Computed values

compound & symmetry & system & method & resistivity at 300 K [μΩ cm] \\
\hline
Mg$_{3}$Ir$_{2}$RhSn$_{3}$ & P$\bar{6}$2m, No. 189 & on the lattice of Mg3Ir2RhGa3 & PBEsol & 12.8 \\
MgLaCu & P4/nmm, No. 129 & - & PBEsol & 64.5 \\